First-principles data

rhombohedral CrVO3 (space group R-3, No. 148) by MACE-MPA-0 (machine-learned potential) => lowest optical-branch frequency at the BZ center (negative for an imaginary mode) 199.5 1/cm
Sb2IrCoO6 (space group P4mm) by r²SCAN => calculated band gap 0.0 eV
TaSe2, ultrathin sheet by MACE-MPA-0 (machine-learned potential) => mean 2D Young's modulus 66.35 N/m
SnWO5 (space group I4mm) by vdW-DF => mean atomic volume 20 Å³/atom